Task: estimate the r²SCAN result for the (010) facet of monoclinic AgCoLa₂ (No. 11) (6.7 Å thick).
Answer: mean nearest-neighbor separation 2.501 Å, height difference between the highest and lowest nuclei in the film 4.740 Å and minimum interatomic distance 2.140 Å

Task: estimate the HSE result for a film, in (0001) orientation, of NbRu₃ (approximately 9 Å thick).
Answer: computed band gap 0.00 eV

Task: estimate the r2SCAN+rVV10 result for Nb8Fe (Fmmm).
Answer: mean density of states in a window of roughly ±0.2 eV centred on EF 0.968 states/eV per atom

Q: What does PET-OMat-S (machine-learned potential) give for rhombohedral As₃P₁₂Sb (No. 160) (remark: doubtful: it includes the strain energy of another functional's geometry)?
A: The excess enthalpy over a mechanical mixture of R3m AsP₃ and R3m SbP₃ is 2.877 meV/atom.